Calculated properties

We ran r2SCAN on Sc on Al's site next to Si on Al's site in wurtzite AlN (P63mc) (charge +1) (remark: such values missed their lab check, which had only other elements) and found that its initial-state Al 2p binding-energy shift from the perfect crystal (mean over 2 atoms 2.7 Å from the defect's centre) is 0.60 eV, its initial-state Al 2p binding-energy shift from the perfect crystal (one atom 3.5 Å from the defect's centre, the lower in value of 2 sorts there) is 0.38 eV, its initial-state Al 2p binding-energy shift from the perfect crystal (one atom 3.5 Å from the defect's centre, the higher in value of 2 sorts there) is 0.61 eV, its initial-state Al 2p binding-energy shift from the perfect crystal (one atom 4.1 Å from the defect's centre, the lower in value of 2 sorts there) is 0.32 eV, its initial-state Al 2p binding-energy shift from the perfect crystal (mean over 3 atoms 4.1 Å from the defect's centre, the higher in value of 2 sorts there) is 0.59 eV and its initial-state Al 2p binding-energy shift from the perfect crystal (one atom 4.6 Å from the defect's centre) is 0.44 eV.